DFT results

1. orthorhombic CsRbNiAs2 [Cmcm, #63]: DFT-HSE06 calculated Eg 1.70 eV
2. monoclinic NaFe2TiO6 [C2, #5]: DFT-r2SCAN mass per unit volume 3.64 g cm⁻³, cohesive energy per atom 5.25 eV per atom
3. orthorhombic EuIrGe [Pnma, #62]: DFT-r2SCAN B0 110 GPa
4. KBaOs2O6 [Fm-3m]: DFT-r2SCAN net magnetization 0.00 μB per atom